[r2SCAN+rVV10] Sr3Al2P4 in Pnnm: mean on-site interatomic force constant (IFC) for Sr = 86 N/m, mean on-site interatomic force constant (IFC) for Al = 142 N/m, mean on-site interatomic force constant (IFC) for P = 127 N/m
[r2SCAN meta-GGA] La3CdAlS7 in P63, No. 173: mean on-site interatomic force constant (IFC) for La = 106 N/m, mean on-site interatomic force constant (IFC) for Cd = 85 N/m, mean on-site interatomic force constant (IFC) for Al = 207 N/m, mean on-site interatomic force constant (IFC) for S = 106 N/m
[r2SCAN meta-GGA] Sr4SnO6 in R-3c, No. 167: mean on-site interatomic force constant (IFC) for Sr = 124 N/m, mean on-site interatomic force constant (IFC) for Sn = 418 N/m, mean on-site interatomic force constant (IFC) for O = 135 N/m
[r2SCAN+rVV10] ilmenite-type TlSbO3 in R-3, No. 148: mean on-site interatomic force constant (IFC) for Tl = 53 N/m, mean on-site interatomic force constant (IFC) for Sb = 577 N/m, mean on-site interatomic force constant (IFC) for O = 222 N/m
[r2SCAN meta-GGA] Rb6Si2O7 in P21/c, No. 14: mean on-site interatomic force constant (IFC) for Rb = 47 N/m, mean on-site interatomic force constant (IFC) for Si = 695 N/m, mean on-site interatomic force constant (IFC) for O = 239 N/m
[r2SCAN meta-GGA] Ag2MgGeO4 in I-4, No. 82: mean on-site interatomic force constant (IFC) for Ag = 46 N/m, mean on-site interatomic force constant (IFC) for Mg = 215 N/m, mean on-site interatomic force constant (IFC) for Ge = 564 N/m, mean on-site interatomic force constant (IFC) for O = 232 N/m
[r2SCAN meta-GGA] Sr6Ru3O14 in P3, No. 143: mean on-site interatomic force constant (IFC) for Sr = 117 N/m, mean on-site interatomic force constant (IFC) for Ru = 558 N/m, mean on-site interatomic force constant (IFC) for O = 172 N/m
[r2SCAN meta-GGA] Ti3InN in Cmcm, No. 63: mean on-site interatomic force constant (IFC) for Ti = 186 N/m, mean on-site interatomic force constant (IFC) for In = 142 N/m, mean on-site interatomic force constant (IFC) for N = 234 N/m